First-principles data

According to HSE06+D3(BJ), C₃H₅N₃O₈ (Cmc2₁, No. 36) has a calculated smallest direct gap of 5.642 eV. At the RPA@r2SCAN level, V₅Ta (P3̄m1, No. 164) shows a formation energy of 0.0 eV/atom. According to r2SCAN+D3(BJ), Cs2Hg2Se3 (C2/m) (remark: doubtful: it includes the strain energy of another functional's geometry) has a formation energy of -0.8 eV/atom. According to PET-OMAD-S (machine-learned potential), AlAg₇ (Fm3̄m, No. 225) has a formation energy of 0.0 eV/atom. According to LDA, CS2 (Cmce) (at 2 GPa) has an electron effective mass of 0.45 m_e. According to r2SCAN+rVV10, CaNi2Al (P4/mmm) has a volume of 15 Å³/atom. At the HISS level, Gd₂BaS₃ (C2/m, No. 12) shows a calculated band gap of 0.0 eV. According to HSE06, WLiNaO₄ (I4̄, No. 82) has a volume of 16 Å³/atom.